Calculated properties

r²SCAN predicts that Sr₃In₉Al₂ in Immm has an energy of formation of -0.36 eV per atom.

r²SCAN gives Ni5GeSb in P4/mmm a resistivity times mean free path along worst axis of 13.9 ×10⁻¹⁶ Ω m².

r²SCAN predicts that MoFe₃Ir₁₂ in P4/mmm has a states at Fermi level with spin-orbit coupling of 0.80 per eV per atom.

r2SCAN+U gives SrCuMgF₆ in C2/c an other spins edge below the valence band top of 0.54 eV and an other spins edge above the conduction band bottom of 2.75 eV.

r²SCAN predicts that Pd₅InAl₂ in I4/mmm has a states at the Fermi level per eV per atom of its element (Pd 4d) of 0.24, a states at the Fermi level per eV per atom of its element (In 5s) of 0.14, a states at the Fermi level per eV per atom of its element (In 5p) of 0.29 and a states at the Fermi level per eV per atom of its element (Al 3p) of 0.39.

r2SCAN+rVV10 predicts that C₂H₈N₂ in P2₁/c has an electron density of states mass of 0.74 m_e, an effective density of conduction states at 300 K of 1.6e+19 per cm³, a distance to the next conduction band of 0.91 eV, a hole mass of 2.3 m_e, a hole density of states mass of 3.6 m_e and an effective density of valence states at 300 K of 1.7e+20 per cm³.

r²SCAN predicts that Cu₃Ag in Pmmm has a plasma frequency of 8.33 eV, a rms Fermi velocity of 11.1 ×10⁵ m/s, a resistivity times mean free path of 8.06 ×10⁻¹⁶ Ω m², a lowest plasma frequency of 8.10 eV, a highest plasma frequency of 8.59 eV and a resistivity times mean free path along best axis of 7.71 ×10⁻¹⁶ Ω m².

r²SCAN predicts that BaCr2AsO10 in P-1 has a nearest neighbours (O–O) of 1.47 Å, a nearest neighbours (Cr–O) of 1.59 Å, a nearest neighbours (As–O) of 1.63 Å and a nearest neighbours (Ba–O) of 2.72 Å.

r²SCAN gives K₂PbCuF₈ in P1̄ a hole mass (at 14° from [1−10]) of 24 m_e and a hole mass (at 14° from [01−1]) of 35 m_e.

r2SCAN+rVV10 predicts that YSe₂S in Cmcm has a plasma frequency of 7.11 eV, a rms Fermi velocity of 17.0 ×10⁵ m/s, a resistivity times mean free path of 16.5 ×10⁻¹⁶ Ω m², a lowest plasma frequency of 0.31 eV, a highest plasma frequency of 8.73 eV and a resistivity times mean free path along best axis of 11.0 ×10⁻¹⁶ Ω m².

r2SCAN+SOC predicts that InSbO₄ in Cmmm has a r2SCAN gap with the coupling of 1.42 eV.

r2SCAN shifted to the HSE06 gap+SOC gives Sb2Te2Se in R3m a refractive index at 589 nm (across c) of 4.70 and a refractive index at 589 nm (along c) of 6.76.

r²SCAN gives orthorhombic HoPdAl a bulk modulus of 107 GPa.

r2SCAN+rVV10 predicts that Y₃Sb₂Se in P3̄m1 has a reflectance (450 nm) of 37 %, a reflectance (550 nm) of 36 %, a reflectance (633 nm) of 33 % and a reflectance (650 nm) of 32 %.

r²SCAN gives Ta₂Co₂Au in P4/mbm (remark: With all its spins parallel, the crystal lies 22 meV per spin above this order in r2SCAN, which is far less than in the model. So its spins don't follow the model, and none of these values can be relied on) a mean spins with what they induce (Co) of 0.72 μB.

r2SCAN+U predicts that Mg₂Nb₂VO₈ in C2/c has a calculated least direct gap of 1.25 eV.